Computed values

In₄Al₃GaP₄As₄ [P1, triclinic] | PET-OMat-S (machine-learned potential) | volume: 24.9 Å³/atom